Calculated properties

Crystal	Space group	Theory	CIE L*	a* coordinate in CIELAB color space	CIE b*	CIE 1976 a,b chroma
Ti4PTe5	C2/m	r2SCAN meta-GGA	68	5	-2	6
Ca₃AgGa₃Ge₂	No. 189	r2SCAN meta-GGA	83	-5	5	7
In₅Ga	No. 65	r2SCAN meta-GGA	96	0.00	0.00	0.00
Zr₄NSe₅	No. 12	r2SCAN meta-GGA	73	-4	9	10
La5ZnTe4	I4/m	r2SCAN+rVV10	56	16	5	16
MgAg2Au	F-43m	r2SCAN meta-GGA	93	3	14	14
La₃WC₃	No. 63	r2SCAN meta-GGA	70	1	3	3
Nb₆PtCu	No. 200	r2SCAN meta-GGA	84	2	-3	3